Simulation summary

| Compound | Space group | Method | Heat of formation [eV per atom] |
|---|---|---|---|
| TcMnI6 | P-62m | r²SCAN+U+rVV10 | -0.41 |